We ran r2SCAN on an O atom (bonded to 2 Ga and 1 Zn; 2.57 Å from the defect) at interstitial H (charge -1; as a hydroxyl; nearest metals Zn at 2.3 Å, Zn at 2.5 Å, Ga at 2.6 Å, Zn at 2.6 Å and Ga at 2.7 Å) in InGaZnO4 in the amorphous phase (remark: not checked against measurements; a learned potential made the glass; metals trap two of the electrons, and in HSE06 such forms are almost never as stable as charge +1; without the cell's charged background, about 0.2 eV higher per unit of positive charge; with the core hole its sign may differ) and found that its initial-state O 1s core-level binding energy shift relative to the O average in the defect-free film is 0.40 eV and its O 1s binding energy shift without final-state effects, relative to the same atom in the absence of the defect is 0.29 eV.

When a magnesium substitutional on yttrium in monoclinic YAl3N4 (space group Cm, No. 8) (alloy with an ordered atomic arrangement) is calculated with G0W0@r2SCAN + r2SCAN relaxation energies (remark: the host's gap may be too narrow; not converged with the cell's size; not checked against measurements), the (+/0) level relative to the valence band maximum is 0.79 eV and the (0/-) level relative to the valence band maximum is 0.95 eV.

When the conversion of one adsorbed Si2H6 to 2 adsorbed SiH3 species on the molybdenum (110) surface precovered by N(CH3)2 at an areal density of 4.5 per nm² (slab cell with a surface area of 1.12 nm²) is calculated with rev-vdW-DF2 (remark: not checked against measurements; it may split as it lands; the layer rearranges into a higher form than its reference, and a lower one may exist), the ΔE_r (each adsorbed species calculated separately) is -2.83 eV.

We ran r2SCAN on a silicon substitutional on oxygen in tetragonal PbTiO3 (Wyckoff 1b site, 1-fold coordinated by Ti, mean neighbour distance 1.76 Å) and found that its QTAIM charge of the Si atom with the defect in the +6 charge state is 3.14 e, its QTAIM charge of the Si atom with the defect in the +2 charge state is 1.15 e and its QTAIM charge of the Si atom with the defect in the -2 charge state is -0.93 e.

When the reaction Ru(EtCp)(dmpd) → C14H19Ru* + H* (by C-H scission; Ru(EtCp)(dmpd) = (2,4-dimethylpentadienyl)(ethylcyclopentadienyl)ruthenium) at a full inhibitor layer of bis(dimethylamino)dimethylsilane (bound by SiMe2(NMe2)2 → SiC6H17N2* + ½ H2; 1.9 per nm²), less one molecule per cell, on bare Ru(0001) (1.57 nm² cell) is calculated with optB88-vdW//r2SCAN+rVV10 (remark: not checked against measurements), the reaction energy before product desorption, relative to the separated reactants is -1.43 eV.

When the reaction [C5H9O2]* + Hf(NMe2)4 → NMe2* + [C5H9O2]Hf(NMe2)3 (Hf(NMe2)4 = tetrakis(dimethylamido)hafnium) at a full inhibitor layer of pivalic acid (bound by tBuCOOH + OH* → C5H9O2* + H2O; 2.8 per nm²), less one molecule per cell, on non-crystalline SiO2 with 4.1 surface OH groups per square nanometer (in-plane cell area 1.45 nm²) is calculated with r2SCAN+rVV10 (remark: not checked against measurements; an unconfirmed saddle; one patch of a glass that a learned potential made; the slab has a lower form), the apparent activation energy relative to the separated reactants is 0.19 eV and the barrier height measured from the adsorbed state is 1.14 eV.

When the aqueous equilibrium [FeCl(H2O)5]⁺ + Cl⁻ ⇌ [FeCl2(H2O)4] + H2O is calculated with ωB97M-V/SMD//B3LYP-D4 with no outer waters (remark: this method missed its lab check; the method's mean absolute error on like measurements is 8.1 log units), the log10 K_assoc at T = 25 °C is 5.2 and the Δ_rG° at 25 °C is -29.7 kJ mol⁻¹.

We ran HSE06-D3(BJ)//r2SCAN+rVV10 on the reaction OH* + BuSH → SBu* + H2O (BuSH = butanethiol) on OH/H-terminated Si(100)-(2×1) (one of each per dimer, all OH on the same side of the dimer row) (in-plane cell area 1.18 nm²) (remark: not checked against measurements) and found that its reaction energy before product desorption, relative to the separated reactants is -0.76 eV, its ΔE, separated reactants → separated products is -0.28 eV, its overall reaction energy, separated reactants to separated products (annealed surface) is -0.40 eV and its energy required to desorb the gaseous product is 0.48 eV.

We ran r2SCAN + a Boltzmann size-effect model on orthorhombic LuSi (space group Cmcm, No. 63) (single-crystalline, (111) top surface, in-plane current with I ⟂ [1-10], specularity parameter p = 0 at all surfaces) (remark: not checked against measurements; its bulk resistivity comes from a calculation that missed its lab check) and found that its line resistivity at 295 K (5 nm CD, aspect ratio 1) is 85.0 μΩ-cm, its line resistivity at 295 K (10 nm CD, aspect ratio 1) is 57.1 μΩ-cm and its line resistivity at 295 K (20 nm CD, aspect ratio 1) is 43.0 μΩ-cm.

We ran ωB97M-V//PBE0-D3(BJ) on the gas-phase reaction ZrCpH3 → ZrCpH2 + H (remark: not checked against measurements) and found that its enthalpy of bond dissociation at 298 K is 307.3 kJ mol⁻¹, its reaction Gibbs free energy at 298 K and 1 bar is 274 kJ mol⁻¹, its reaction Gibbs free energy at 500 K and 1 bar is 251 kJ mol⁻¹ and its reaction Gibbs free energy at 700 K and 1 bar is 228 kJ mol⁻¹.

We ran HISS on a missing aluminum atom in α-Al2O3 (space group R-3c, No. 167) (total spin moment of 1 μB in the -2 charge state and 0 μB in the -3 charge state) (remark: such values missed their lab check) and found that its full width at half maximum of the emission band at 0 K for electron capture at charge -2 is 0.84 eV.

We ran r2SCAN-D4//ωB97X-D3(BJ) on gaseous C6HF5 (name: pentafluorobenzene) and found that its AIE is 9.16 eV.

When a tungsten substitutional on indium in InP (defect charge +1, spin moment 2 μ_B, concentration 1·10²⁰ cm⁻³, neglecting scattering by free electrons and holes) is calculated with HSE06 (partly with r2SCAN force constants) + T-matrix and Boltzmann transport (remark: the same calculation in r2SCAN missed its lab check on dopants that give free carriers; the defect's scattering is probably a little low; leaves out scattering by the defect's spin or reorientation), the κ_ph at T = 200 K is 53.3 W m-1 K-1, the κ_ph at T = 400 K is 29.7 W m-1 K-1 and the κ_ph at T = 600 K is 20.0 W m-1 K-1.

When interstitial Y in amorphous SiO2 (total charge +3, E_F halfway between the band edges, sample mean over cells with the metal at each cell's lowest-energy site) is calculated with PBEsol on r2SCAN geometries (remark: not checked against measurements; a learned potential made the glass), the solution energy referenced to bulk Y is 0.79 eV and the solution energy relative to an isolated Y atom is -3.83 eV.

We ran PBEsol on a 4-atom Ni cluster on θ-TaN(0001) terminated by one monolayer of NH in the next N positions (without surface reaction) (remark: the same calculation in r2SCAN+rVV10 missed its lab check; a lower flat form between the capping groups may have been missed; rests on an intact structure that is metastable against reacting with the surface; the flat form may be barely stable, or a saddle; an idealized termination) and found that its energy of the heaped or upright form less the flat-lying form is -4.21 eV.

When a full inhibitor layer of iodoethane (bound by EtI + H* → C2H5* + HI) on a-Si3N4 with 4.3 NH2/nm² and 4.3 NH/nm² (A = 1.16 nm², θ = 5.2 molecules nm⁻²) is calculated with optB88-vdW//r2SCAN+rVV10 (remark: r2SCAN+rVV10 missed its lab check on layers' densities and losses; one patch of a glass that a learned potential made; the full layer is unfavourable at 200 °C and 100 Pa; the slab has a lower form; this layer may not form), the mean ΔE_r per molecule is 0.17 eV and the ΔE_rxn for re-adsorbing the most weakly bound molecule is 0.40 eV.